First-principles data

As measured, unstrained ZnSe (phase not stated) has an electron mass of 0.17 m_e (300 K, zincblende and wurtzite not distinguished). At the PBE level, zinc(II) selenide (P63mc) (using the ZnS cell parameters) shows a mean electron effective mass of 0.12 electron masses.
According to r2SCAN, AlInMgO4 (R3m) (ε_[1-100] = +1%, uniaxial) has a mean electron effective mass of 0.32 electron masses.
At the LDA level, GeSi2 (Imma) (remark: doubtful) shows a mean electron effective mass of 0.33 electron masses.
According to PBEsol, Cu2AgBr3 (Cmcm) has a mean electron effective mass of 0.28 electron masses.